Computed values

With DFT-HSE06, we obtain for CdRb₂F₂Cl₂ (I4/mmm) (at 1.5 GPa) a theoretical band gap of 5.41 eV.
With DFT-r2SCAN, we obtain for AlGa₂NP₂ (I4̄m2) (uniaxially strained by +1.5% along [001]) a lowest optical phonon at the zone centre (negative if imaginary) of 126.0 cm⁻¹, a mean lattice thermal conductivity at 300 K of 27.54 W/(m K), a lattice thermal conductivity across the c axis at 300 K of 30.11 W/(m K) and a mean lattice thermal conductivity at 300 K with a single isotope of each element of 28.28 W/(m K).